Simulation summary

According to DFT (r2SCAN), CePtH5 [Imm2] has a ΔH_f of -0.5 eV per atom.

At the r²SCAN+rVV10 shifted to the HSE06 gap level, C10H28Cl2N2O2S2 [P-1, No. 2] shows a n (λ = 589 nm, E at 18° to b) of 1.61, a principal refractive index at 589 nm (axis inclined 33° to c) of 1.65 and an index of refraction at 589 nm along a principal axis tilted 43° from a of 1.68.

At the r²SCAN+rVV10 level, Ba4AgTe3 [Pmmm] shows a DOS at the Fermi level (SOC included) of 0.71 per eV per atom.

According to r²SCAN+U, TiF3 [Cmmm] has a theoretical minimum direct band gap of 1.22 eV.